Simulation summary

When CaAuAl (Pnma) is calculated with r2SCAN, the highest phonon energy is 35 meV.

When electrons in β-Si3N4 (P63/m) is calculated with PBEsol on HSE06 bands, the highest phonon energy is 143 meV.